Calculations on body-centered cubic Au with DFT (r2SCAN) yield a N(E) within ~0.2 eV of EF of 0.273 states/eV per atom, a Fermi velocity averaged over the Fermi surface of 14.64 10⁵ m/s, a stiffness matrix element C11 of 143.8 GPa, a stiffness matrix element C12 of 153.4 GPa and a stiffness matrix element C44 of 54.52 GPa.

Calculations on ordered PtGe0.25Si0.75 [Pm] with RPBE yield a N(E) within ~0.2 eV of EF of 0.251 states/eV per atom.

Calculations on cubic ZrN (-1% biaxial strain in the (001) plane) with DFT (PBEsol) yield a N(E) within ~0.2 eV of EF of 0.323 states/eV per atom, a Fermi velocity averaged over the Fermi surface of 10.38 10⁵ m/s, a strain-induced change in total energy of 5.060 meV/atom and a half-trace of the in-plane stress tensor (compression negative) of -6.946 GPa.

Calculations on fluorite-type LuH2 (-1% biaxial strain in the (001) plane) with rSCAN yield a N(E) within ~0.2 eV of EF of 0.180 states/eV per atom and a Fermi velocity averaged over the Fermi surface of 7.698 10⁵ m/s.

Calculations on TaWO4 [Cmmm] with LDA (VWN) yield a N(E) within ~0.2 eV of EF of 0.442 states/eV per atom.

Calculations on TiVMnCo [P4mm] with DFT (PBEsol) yield a N(E) within ~0.2 eV of EF of 0.911 states/eV per atom, a Fermi velocity averaged over the Fermi surface of 2.303 10⁵ m/s, a spin polarization ratio near the Fermi energy of 36.83 % and a maximum spin magnetic moment on a single atom of 0.640 Bohr magnetons.

Calculations on GaAlNSb [P3m1] with vdW-DF-cx yield a N(E) within ~0.2 eV of EF of 0.264 states/eV per atom.

Calculations on B27 TiSi (+3% uniaxial strain along [001]) with DFT (PBE) yield a N(E) within ~0.2 eV of EF of 0.349 states/eV per atom, a strain-induced change in total energy of 10.85 meV/atom and a uniaxial stress σ (positive in tension) of 7.477 GPa.

With DFT (PBE), we obtain for SiTiN2 [R-3m] a N(E) within ~0.2 eV of EF of 0.148 states/eV per atom.

Calculations on Pb2TiRuO6 [I4/m] with PBE+rVV10L yield a N(E) within ~0.2 eV of EF of 0.590 states/eV per atom.

With DFT (r2SCAN), we obtain for RbLaIrO4 [I4mm] a N(E) within ~0.2 eV of EF of 0.593 states/eV per atom.

With DFT (PBE), we obtain for HfTiSiGe [Pmm2] (at 4 GPa) a N(E) within ~0.2 eV of EF of 0.518 states/eV per atom.

Calculations on hexagonal TiB2 with TPSS yield a N(E) within ~0.2 eV of EF of 0.134 states/eV per atom.

Calculations on TiTa2W2Cr [C2/m] (+3.6% uniaxial strain along [100], other dimensions held) with r2SCAN+rVV10 yield a N(E) within ~0.2 eV of EF of 0.402 states/eV per atom.

Calculations on Tl-1201 (Ba2CuTlO5) with PBE+D3 (remark: doubtful) yield a N(E) within ~0.2 eV of EF of 0.595 states/eV per atom.

Calculations on Sc2Ta2Al3 [P6/mmm] with DFT (PBEsol) yield a N(E) within ~0.2 eV of EF of 0.583 states/eV per atom.